Computed values

formula  space group  system  method  result
CoNi5  #123  +0.8% uniaxial strain along [110]  r2SCAN  density of states within about 0.2 eV of the Fermi energy 1.068 states/eV per atom; electron spin polarization in an energy window around EF -75.59 %; highest spin moment of any atom 1.983 μ_B; strain energy per atom 0.364 meV/atom; uniaxial normal stress (compression negative) 1.337 GPa
WTiC  #164  -  r2SCAN  density of states within about 0.2 eV of the Fermi energy 0.579 states/eV per atom; isotropically averaged Drude plasma energy 3.481 eV; in-plane Drude plasma frequency 3.769 eV; ωp ∥ c 2.819 eV; ρ0λ averaged over transport directions 13.05 10⁻¹⁶ Ω m²; ρλ figure of merit for basal-plane transport 11.09 10⁻¹⁶ Ω m²
TiTa4  R-3m  -  r2SCAN  density of states within about 0.2 eV of the Fermi energy 1.454 states/eV per atom; isotropically averaged Drude plasma energy 6.186 eV; in-plane Drude plasma frequency 6.234 eV; ωp ∥ c 6.091 eV; ρ0λ averaged over transport directions 6.065 10⁻¹⁶ Ω m²; ρλ figure of merit for basal-plane transport 5.935 10⁻¹⁶ Ω m²
CaMg2Au2  #139  -  PBEsol  density of states within about 0.2 eV of the Fermi energy 0.446 states/eV per atom; VRH shear modulus G 18.93 GPa; Young's modulus E in the Hill approximation 51.54 GPa; C11 70.48 GPa; C12 52.49 GPa; C13 52.31 GPa
B2 iron monosilicide  -  +2% biaxial strain in the (001) plane  MVS  density of states within about 0.2 eV of the Fermi energy 0.426 states/eV per atom
WCoPt  #44  +1% uniaxial strain along [010]  LDA  density of states within about 0.2 eV of the Fermi energy 0.782 states/eV per atom; mean Fermi velocity ⟨vF⟩ 4.055 10⁵ m/s; strain energy per atom 0.897 meV/atom; uniaxial normal stress (compression negative) 2.213 GPa
Ag2InSnSb2  #160  -0.75% uniaxial strain along [0001]  r2SCAN  density of states within about 0.2 eV of the Fermi energy 0.371 states/eV per atom; strain energy per atom 0.104 meV/atom; uniaxial normal stress (compression negative) -0.259 GPa
V2NbSb  Ama2  -  PBEsol  density of states within about 0.2 eV of the Fermi energy 0.664 states/eV per atom; VRH shear modulus G 85.99 GPa; Young's modulus E in the Hill approximation 223.6 GPa; VRH Poisson's ratio 0.300; longitudinal wave velocity of the polycrystalline aggregate 5.998 km s⁻¹; speed of sound (shear waves, polycrystal) 3.207 km s⁻¹
beta1-Cu3Al  #225  -  PBEsol+D3(BJ)  density of states within about 0.2 eV of the Fermi energy 0.258 states/eV per atom; mean Fermi velocity ⟨vF⟩ 11.94 10⁵ m/s
BaLaTe2  R-3m  -  r²SCAN+D3(BJ)  density of states within about 0.2 eV of the Fermi energy 0.500 states/eV per atom; mean Fermi velocity ⟨vF⟩ 5.310 10⁵ m/s
GaGeSb  #166  -  r²SCAN+SOC  density of states within about 0.2 eV of the Fermi energy 0.067 states/eV per atom
LaRh2Zn4  #139  on the lattice of LaRh2Cu4  HSE06  density of states within about 0.2 eV of the Fermi energy 0.324 states/eV per atom
Rh2CdCu3  #65  on the lattice of Rh2CdZn3  r²SCAN+D3(BJ)  density of states within about 0.2 eV of the Fermi energy 1.020 states/eV per atom
ditungsten nitride (W2N)  #59  -  LDA  density of states within about 0.2 eV of the Fermi energy 0.313 states/eV per atom
Nb2RuNi  #123  -  r²SCAN+rVV10  density of states within about 0.2 eV of the Fermi energy 0.843 states/eV per atom; mean Fermi velocity ⟨vF⟩ 5.160 10⁵ m/s
MgLaCu2  #225  +1.2% biaxial strain in the (111) plane  r2SCAN  density of states within about 0.2 eV of the Fermi energy 0.737 states/eV per atom; mean Fermi velocity ⟨vF⟩ 4.283 10⁵ m/s; ⟨σ∥⟩ (tension positive) 0.306 GPa
CoCuAl2  Cmme  on the lattice of IrCuAl2  r2SCAN  density of states within about 0.2 eV of the Fermi energy 0.117 states/eV per atom
Ti4CSb2N  P-3m1  -  LDA  density of states within about 0.2 eV of the Fermi energy 0.597 states/eV per atom
Ba2NiAuAs2  #187  -  sX-LDA  density of states within about 0.2 eV of the Fermi energy 0.199 states/eV per atom
TiPdAuIn  F-43m  on the lattice of TiPdCuIn  r²SCAN+D3(BJ)-ATM+SOC  density of states within about 0.2 eV of the Fermi energy 0.516 states/eV per atom; mean Fermi velocity ⟨vF⟩ 4.514 10⁵ m/s
TaNi5  #65  -0.75% biaxial strain in the (001) plane  HSE06  density of states within about 0.2 eV of the Fermi energy 0.427 states/eV per atom; strain energy per atom 1.239 meV/atom; ⟨σ∥⟩ (tension positive) -2.345 GPa
Ba2SrCaAu  #123  -  PBEsol  density of states within about 0.2 eV of the Fermi energy 0.843 states/eV per atom; VRH shear modulus G 9.70 GPa; Young's modulus E in the Hill approximation 24.95 GPa; C11 36.72 GPa; C12 8.38 GPa; C13 12.43 GPa
CaPd2Ga3  P6/mmm  -  BEEF-vdW  density of states within about 0.2 eV of the Fermi energy 0.492 states/eV per atom
MgY3O  Pmmm  -  LDA  density of states within about 0.2 eV of the Fermi energy 0.834 states/eV per atom